Calculated properties

Task: estimate the RPBE result for Pd at the Σ13 (320)[001] STGB in fcc Cu (A = 0.69 nm² per solute) (remark: the same calculation in r2SCAN missed its lab check).
Answer: ΔE_seg for the most stable segregation site, bulk Cu substitutional reference (negative = attractive) -0.28 eV